Crystal, Space group, Theory, Remark, top zone-centre optical mode [cm^-1]
ordered Na₁.₅Li₀.₅TiO₃, No. 12, HSE, without LO-TO splitting, 663